First-principles data

* atomic F adsorbed on bare WC(0001), ending in W, coverage 1.14 per nm²: r2SCAN+rVV10 deformation energy of the surface 0.07 eV, interaction energy of the deformed adsorbate and surface -5.35 eV, nonlocal dispersion term of the adsorption energy -0.10 eV, zero-point energy change on adsorption 0.06 eV, highest harmonic wavenumber of the adsorbate 403 cm-1
* F atom adsorbed on bare AlN(10-10), at an adsorbate coverage of 1.08 per square nanometre: r2SCAN+rVV10 deformation energy of the surface 0.92 eV, interaction energy of the deformed adsorbate and surface -5.73 eV, nonlocal dispersion term of the adsorption energy -0.04 eV, zero-point energy change on adsorption 0.06 eV, highest harmonic wavenumber of the adsorbate 814 cm-1
* MeOH adsorbed on bare monoclinic HfO2(001), not dissociated, surface concentration 0.95E14 cm-2: r2SCAN+rVV10 (remark: the surface is metastable, as it has a lower form; at best metastable, as a reacted form is lower in r2SCAN+rVV10) deformation energy of the surface 0.31 eV, deformation energy of the adsorbate 0.12 eV, interaction energy of the deformed adsorbate and surface -2.24 eV, nonlocal dispersion term of the adsorption energy -0.24 eV, zero-point energy change on adsorption 0.06 eV, highest harmonic wavenumber of the adsorbate 3183 cm-1
* CO on Si(100)(2×1) with a single OH and a single H on each dimer, the OH groups aligned on one side of the row, not dissociated, surface concentration 0.85E14 cm-2: r2SCAN+rVV10 (remark: at best metastable, as a reacted form is lower in r2SCAN+rVV10) deformation energy of the surface 0.04 eV, deformation energy of the adsorbate 0.00 eV, interaction energy of the deformed adsorbate and surface -0.25 eV, nonlocal dispersion term of the adsorption energy -0.09 eV, zero-point energy change on adsorption 0.03 eV, highest harmonic wavenumber of the adsorbate 2213 cm-1
* AsH3 on an amorphous Al2O3 film surface with [OH] = 7.2 nm⁻², not dissociated, surface concentration 0.90E14 cm-2: r2SCAN+rVV10 (remark: one small patch, and a learned potential made the glass; the surface is metastable, as it has a lower form) deformation energy of the surface 0.03 eV, deformation energy of the adsorbate 0.01 eV, interaction energy of the deformed adsorbate and surface -0.44 eV, nonlocal dispersion term of the adsorption energy -0.15 eV, zero-point energy change on adsorption 0.05 eV, highest harmonic wavenumber of the adsorbate 2234 cm-1
* SiH3(NMe2) adsorbed on hydroxylated bixbyite Y2O3(111), with 3.1 bridging OH per nm², not dissociated, surface concentration 0.52E14 cm-2: r2SCAN+rVV10 deformation energy of the surface 0.72 eV, deformation energy of the adsorbate 2.17 eV, interaction energy of the deformed adsorbate and surface -4.46 eV, nonlocal dispersion term of the adsorption energy -0.43 eV
* GaCl3 adsorbed on amorphous InGaZnO4 with 6.9 OH per nm², coverage 0.86 per nm², intact: r2SCAN+rVV10 (remark: one small patch, and a learned potential made the glass; the surface is metastable, as it has a lower form; at best metastable, as a reacted form is lower in r2SCAN+rVV10) deformation energy of the surface 0.41 eV, deformation energy of the adsorbate 0.50 eV, interaction energy of the deformed adsorbate and surface -3.13 eV, nonlocal dispersion term of the adsorption energy -0.34 eV, zero-point energy change on adsorption 0.02 eV, highest harmonic wavenumber of the adsorbate 419 cm-1
* NH3 adsorbed on bare TiN(100), coverage 0.86 per nm², intact: r2SCAN+rVV10 (remark: the program warned about an electronic state) deformation energy of the surface 0.07 eV, deformation energy of the adsorbate 0.00 eV, interaction energy of the deformed adsorbate and surface -1.01 eV, nonlocal dispersion term of the adsorption energy -0.16 eV, zero-point energy change on adsorption 0.09 eV, highest harmonic wavenumber of the adsorbate 3571 cm-1
* WOCl4 adsorbate on the clean (111) surface of copper, not dissociated, surface concentration 1.14E14 cm-2: r2SCAN+rVV10 (remark: partly dissociated, with a bond stretched by over 18%) deformation energy of the surface 0.13 eV, deformation energy of the adsorbate 2.62 eV, interaction energy of the deformed adsorbate and surface -5.04 eV, nonlocal dispersion term of the adsorption energy -0.74 eV, zero-point energy change on adsorption -0.01 eV, highest harmonic wavenumber of the adsorbate 930 cm-1
* WOCl4 adsorbed on the Ru(0001)(2×2)-O surface with O in hcp hollows at 1/4 ML, not dissociated, surface concentration 0.99E14 cm-2: r2SCAN+rVV10 (remark: at best metastable, as a reacted form is lower in r2SCAN+rVV10) deformation energy of the surface 0.33 eV, deformation energy of the adsorbate 2.77 eV, interaction energy of the deformed adsorbate and surface -6.17 eV, nonlocal dispersion term of the adsorption energy -0.87 eV, zero-point energy change on adsorption 0.01 eV, highest harmonic wavenumber of the adsorbate 831 cm-1
* AlEt3 adsorbed on Si0.5Ge0.5(100)-(2×1), with one H on each dimer atom, not dissociated, surface concentration 0.82E14 cm-2: r2SCAN+rVV10 (remark: one random arrangement of the alloy; at best metastable, as a reacted form is lower in r2SCAN+rVV10) deformation energy of the surface 0.04 eV, deformation energy of the adsorbate 0.09 eV, interaction energy of the deformed adsorbate and surface -0.85 eV, nonlocal dispersion term of the adsorption energy -0.45 eV
* adsorbed H2O on rutile TiO2(110) after chlorination to 2.6 terminal plus 2.6 bridging Cl per nm², not dissociated, surface concentration 0.87E14 cm-2: r2SCAN+rVV10 deformation energy of the surface 0.30 eV, deformation energy of the adsorbate 0.02 eV, interaction energy of the deformed adsorbate and surface -1.66 eV, nonlocal dispersion term of the adsorption energy -0.18 eV, zero-point energy change on adsorption 0.12 eV, highest harmonic wavenumber of the adsorbate 3630 cm-1
* 1,3-diisopropyltriazene adsorbed on α-cristobalite SiO2(101) with 4.9 single silanols per nm², not dissociated, surface concentration 0.61E14 cm-2: r2SCAN+rVV10 deformation energy of the surface 0.25 eV, deformation energy of the adsorbate 0.03 eV, interaction energy of the deformed adsorbate and surface -1.34 eV, nonlocal dispersion term of the adsorption energy -0.36 eV
* WF6/CoSi2(111), clean surface, Si-Co-Si trilayer termination, not dissociated, surface concentration 0.91E14 cm-2: r2SCAN+rVV10 (remark: at best metastable, as a reacted form is lower in r2SCAN+rVV10) deformation energy of the surface 0.00 eV, deformation energy of the adsorbate 0.01 eV, interaction energy of the deformed adsorbate and surface -0.31 eV, nonlocal dispersion term of the adsorption energy -0.22 eV
* HexSH adsorbed on bare Mo(110), not dissociated, surface concentration 0.89E14 cm-2: r2SCAN+rVV10 (remark: at best metastable, as a reacted form is lower in r2SCAN+rVV10) deformation energy of the surface 0.10 eV, deformation energy of the adsorbate 0.07 eV, interaction energy of the deformed adsorbate and surface -2.40 eV, nonlocal dispersion term of the adsorption energy -0.68 eV
* HfCl4 adsorbate on monoclinic ZrO2(001) bearing 7.5 bridging F per nm² from fluorination, not dissociated, surface concentration 0.93E14 cm-2: r2SCAN+rVV10 deformation energy of the surface 0.90 eV, deformation energy of the adsorbate 1.39 eV, interaction energy of the deformed adsorbate and surface -4.71 eV, nonlocal dispersion term of the adsorption energy -0.56 eV, zero-point energy change on adsorption 0.03 eV, highest harmonic wavenumber of the adsorbate 390 cm-1
* HCl on clean α-MoO3(010), not dissociated, surface concentration 0.77E14 cm-2: r2SCAN+rVV10 deformation energy of the surface 0.02 eV, deformation energy of the adsorbate 0.00 eV, interaction energy of the deformed adsorbate and surface -0.21 eV, nonlocal dispersion term of the adsorption energy -0.11 eV, zero-point energy change on adsorption 0.03 eV, highest harmonic wavenumber of the adsorbate 2913 cm-1
* AlMe3 adsorbed on bare β-Mo2N(001), coverage 0.69 per nm², intact: r2SCAN+rVV10 (remark: the surface is metastable, as it has a lower form) deformation energy of the surface 0.34 eV, deformation energy of the adsorbate 1.44 eV, interaction energy of the deformed adsorbate and surface -4.42 eV, nonlocal dispersion term of the adsorption energy -0.60 eV
* CO adsorbed on H-terminated Ge(100)-(2×1) with one H per dimer atom, not dissociated, surface concentration 0.78E14 cm-2: r2SCAN+rVV10 deformation energy of the surface 0.00 eV, deformation energy of the adsorbate 0.00 eV, interaction energy of the deformed adsorbate and surface -0.17 eV, nonlocal dispersion term of the adsorption energy -0.11 eV, zero-point energy change on adsorption 0.02 eV, highest harmonic wavenumber of the adsorbate 2179 cm-1
* CoCp(CO)2 adsorbed on bare NiSi(010), in the setting Pnma, whose b is the shortest axis, not dissociated, surface concentration 0.89E14 cm-2: r2SCAN+rVV10 (remark: partly dissociated, with a bond stretched by over 18%; the thin slab distorts; the surface is metastable, as it has a lower form; a bond of the surface opens) deformation energy of the surface 0.47 eV, deformation energy of the adsorbate 5.34 eV, interaction energy of the deformed adsorbate and surface -8.38 eV, nonlocal dispersion term of the adsorption energy -0.83 eV
* GaCl3 adsorbed on the hydroxylated (010) surface of β-Ga2O3 bearing 5.8 terminal OH/nm² and 5.8 bridging OH/nm², not dissociated, surface concentration 0.73E14 cm-2: r2SCAN+rVV10 deformation energy of the surface 0.57 eV, deformation energy of the adsorbate 0.45 eV, interaction energy of the deformed adsorbate and surface -2.99 eV, nonlocal dispersion term of the adsorption energy -0.39 eV, zero-point energy change on adsorption 0.03 eV, highest harmonic wavenumber of the adsorbate 417 cm-1
* oxygen adatom on a clean cobalt (0001) surface, at an adsorbate coverage of 1.19 per square nanometre: r2SCAN+rVV10 deformation energy of the surface 0.14 eV, interaction energy of the deformed adsorbate and surface -5.77 eV, nonlocal dispersion term of the adsorption energy -0.11 eV, zero-point energy change on adsorption 0.08 eV, highest harmonic wavenumber of the adsorbate 566 cm-1
* CO2 on H-terminated 4H-SiC(0001), all top-layer Si dangling bonds capped by H, not dissociated, surface concentration 1.02E14 cm-2: r2SCAN+rVV10 deformation energy of the surface 0.00 eV, deformation energy of the adsorbate 0.00 eV, interaction energy of the deformed adsorbate and surface -0.13 eV, nonlocal dispersion term of the adsorption energy -0.10 eV, zero-point energy change on adsorption 0.01 eV, highest harmonic wavenumber of the adsorbate 2407 cm-1
* CO adsorbed on bare In0.5Ga0.5As(110), coverage 0.69 per nm², intact: r2SCAN+rVV10 (remark: the alloy is an ordered stand-in) deformation energy of the surface 0.06 eV, deformation energy of the adsorbate 0.00 eV, interaction energy of the deformed adsorbate and surface -0.51 eV, nonlocal dispersion term of the adsorption energy -0.11 eV, zero-point energy change on adsorption 0.05 eV, highest harmonic wavenumber of the adsorbate 2163 cm-1